Computed values

We ran DFT (PBE) on ScGaBiAlO6 (R3) and found that its lowest Γ-point phonon frequency excluding acoustic modes (imaginary reported as negative) is 125.7 cm^-1. When hcp Cu (P6_3/mmc) is calculated with DFT (PBE), the lowest Γ-point phonon frequency excluding acoustic modes (imaginary reported as negative) is 113.3 cm^-1. We ran r2SCAN meta-GGA on K2In2IClBr2 (P4mm) and found that its lowest Γ-point phonon frequency excluding acoustic modes (imaginary reported as negative) is -25.39 cm^-1 and its orientationally averaged electronic relative permittivity ε_r,∞ is 4.213. When half-Heusler TiNiSn (F-43m) ((001)-plane biaxial strain: +2.25%) is calculated with DFT-LDA, the lowest Γ-point phonon frequency excluding acoustic modes (imaginary reported as negative) is 212.0 cm^-1. We ran DFT (PBE) on yuanjiangite (AuSn) (applied [0001]–[11-20] shear of +4.5%) (remark: doubtful: the differences between the cells may be largely numerical noise or rounding) and found that its lowest Γ-point phonon frequency excluding acoustic modes (imaginary reported as negative) is 53.67 cm^-1. When hexagonal La2O3 (P-3m1) is calculated with CHGNet 0.3.0 (machine-learned potential), the lowest Γ-point phonon frequency excluding acoustic modes (imaginary reported as negative) is 65.98 cm^-1. We ran SevenNet-0 (machine-learned potential) on a free-standing 2D crystal of CdI2 (-1.5% equibiaxial in-plane strain) and found that its lowest Γ-point phonon frequency excluding acoustic modes (imaginary reported as negative) is 44.13 cm^-1. We ran DFT (PBEsol) on Zr5SiN8 (F-43m) and found that its lowest Γ-point phonon frequency excluding acoustic modes (imaginary reported as negative) is 50.16 cm^-1 and its n_e − n_o is 0.000.